First-principles data

We ran transition-state theory on r2SCAN+rVV10 (no better than guessing on published processes) on the initial uptake of trimethylaluminium after the inhibitor aniline (100 Pa; a layer with a one-molecule gap in each cell wherever it stays) on bare Ru(0001) vs. a-Al$_{2}$O$_{3}$ (7.2 OH/nm²) (precursor at 10 Pa) (remark: this method missed its lab check on sticking probabilities; first steps on ideal surfaces, not a film's selectivity; one patch of a glass that a learned potential made; the slab has a lower form; this approach missed its lab check on selectivity; uptake on Ru(0001) may be too high) and found that its log10 uptake rate on Ru(0001) minus log10 uptake rate on Al$_{2}$O$_{3}$ at 150 °C is 0.0.